Computed values

VSn2O6 (No. 12) was studied in GAM, where its total magnetic moment per atom equals 0.11 μB per atom.
ZrFe4Si2 (No. 136) was studied in HSE06, where its total magnetic moment per atom equals 1.54 μB per atom.
Within rVV10, a freestanding sheet of Mn2GeBr6 (No. 12) (layer count 1) is found to have a total magnetic moment per atom of 1.11 μB per atom.
Fe4CoPdNi2 (I4mm) was studied in LDA, where its total magnetic moment per atom equals 1.68 μB per atom.